Simulation summary

formula & space group & method & electronic DOS in a window of about ±0.4 eV centered on the Fermi energy [states/eV per atom] \\
\hline
Pd$_6$SnTe$_2$ & No. 8 & r2SCAN+SOC & 0.438 \\